DFT results

Si2GeC (P-4m2); LDA (remark: doubtful: the cell and its end members may not have kept one structure); energy of mixing from SiC and SiGe in the F-43m structure 419.4 meV/atom